Calculated properties

compound  symmetry  system  functional  result
strontium nitride hydride  R-3m  -  PBEsol  V/N 19.2 Å3/atom
Hf8Al  I4/mmm  -  TASK  density of states within about 0.2 eV of the Fermi energy 0.770 states/eV per atom
HfCuAl2  P4/mmm  neutral missing Cu atom (v(Cu)), pure-element reservoirs, 32-atom supercell  SevenNet-l3i5 (machine-learned potential)  defect formation enthalpy ΔHf 1.42 eV
rhombohedral barium titanate  -  substitutional Mg on the Ba site (Mg(Ba)), 1-in-9 replacement  HSE06  substitution energy E_sub 2.54 eV